## HfRu–3C-SiC(110) interface
r²SCAN with HSE06 band edges results
remark: this method failed its lab check
barrier height Φ$_{Bn}$: -0.08 eV
barrier height Φ$_{Bp}$: 2.30 eV

## film of Cr$_{3}$C(010) [Pnma] on AlGaAs$_{2}$(100) [P-4m2] [zincblende (110)]
r²SCAN+rVV10 with HSE06 band edges results
remark: this method failed a lab check: a barrier's change between two metals on one substrate
barrier height Φ$_{Bn}$: 0.76 eV
barrier height Φ$_{Bp}$: 0.99 eV

## TaMoN–Si(110) interface
r²SCAN with HSE06 band edges results
remark: this method failed its lab check
barrier height Φ$_{Bn}$: 0.49 eV
barrier height Φ$_{Bp}$: 0.62 eV

## film of TaNi$_{2}$(001) [I4/mmm] on SrS(100) [Fm-3m]
r²SCAN+rVV10 with HSE06 band edges results
remark: this method failed a lab check: a barrier's change between two metals on one substrate
barrier height Φ$_{Bn}$: 0.48 eV
barrier height Φ$_{Bp}$: 2.94 eV